r2SCAN+D3(BJ)-ATM run on trigonal ZrPd2O6 in P-31m, Ir_Pd, site fraction 1/6 finished: net spin moment of the cell = 1 μB, largest spin moment on one atom = 0.521 μB
TM run on Ca2CoCuN2 in Pmmm, neutral Co vacancy, 24-atom cell finished: net spin moment of the cell = 1.015 μB, largest spin moment on one atom = 1.292 μB